Computed values

| formula | functional | remark | activation energy for migration of the Mo–vacancy pair on Ir sites along [001] [eV] | activation energy for migration of the Mo–vacancy pair on Ir sites along [1-20] [eV] | E<sub>m</sub>^[001] (Mo interstitial/interstitialcy) [eV] | E<sub>m</sub>^[1-20] (Mo interstitial/interstitialcy) [eV] |
|---|---|---|---|---|---|---|
| grain boundary diffusion of Mo along the Σ5 (210)[001] symmetric tilt grain boundary in fcc Ir | RPBE | the same calculation in r2SCAN missed its lab check | 1.55 | 1.89 | 1.39 | 1.68 |